## orthorhombic CdCoF5 (space group Immm, No. 71), magnetic moments reversed on every other (110) plane
N12 results
volume per atom: 14.1 Å^3/atom

## monoclinic La3Cu2Sn4 (space group C2/m, No. 12), biaxial ε_∥ = -2%, (100) plane
r2SCAN results
volume per atom: 26.1 Å^3/atom

## tetragonal CH4As2O (space group P-42_1m, No. 113), under 3 GPa
PBEsol+D3(BJ) results
m_e*: 0.78 m_0

## tetragonal Ti6Ga2C (space group I4/mmm, No. 139), in the unit cell of V6Ga2C
BLYP results
density of states N(E) averaged over approximately E_F ± 0.2 eV: 1.165 states/eV per atom

## orthorhombic In6S2OSe6 (space group Imm2, No. 44)
GW (G₀W₀@r²SCAN) results
computed lowest direct bandgap: 2.226 eV

## rhombohedral Sc3Ga2Al2N7 (space group R3m, No. 160), +2.4% uniaxial deformation along [11-20]
r²SCAN0 results
computed energy band gap: 2.75 eV

## tetragonal Ta4V2MnFe (space group P4/mmm, No. 123)
PBEsol results
net magnetic moment μ: 0.02 μB/atom

## trigonal ScAl6GaN8 (space group P3m1, No. 156), +3.6% uniaxial deformation along [0001]
rSCAN results
volume per atom: 11.2 Å^3/atom

## LiSbF6 (space group Fm-3m)
HSE06+BSE results
exciton binding energy (lowest direct state): 3.558 eV
excitation energy of the lowest-lying bright excitonic state: 4.874 eV
n at 589 nm including e–h interaction: 1.422

## PuIn3 (space group Pm-3m)
SevenNet-l3i5 (machine-learned potential) results
remark: not the ground state
volume per atom: 25.4 Å^3/atom

## ScInO3 (space group P2/m)
HSE06 results
computed energy band gap: 3.09 eV

## tetragonal URhGa5 (space group P4/mmm, No. 123)
MS1 results
computed energy band gap: 0.00 eV